DFT results

| formula | symmetry | system | theory | E_vac − E_F [eV] |
|---|---|---|---|---|
| (10-11) hexagonal ScAl3 surface | P63/mmc, no. 194 | outermost layer 2 Al, subsurface ScAl3 | r²SCAN | 4.35 |
| (0001) Cr2GeC MAX phase surface | - | outermost layer Cr, subsurface C | r²SCAN | 4.24 |
| Co2NbSn | Fm-3m | (111) surface, ending in half a plane of Sn over Co | r²SCAN | 4.55 |
| (100) tetragonal MnCo5Al4 surface | P4/mmm, no. 123 | outermost layer 5 Co, subsurface MnAl4 | r²SCAN | 4.24 |